DFT results

Compound & Space group & Functional & Formation energy referenced to the I212121 phases of CuAlSeTe and CuGaSeTe [meV per atom] \\
\hline
monoclinic GaAlCu$_2$Se$_2$Te$_2$ & #5 & PBEsol+D3(BJ) & 0.553 \\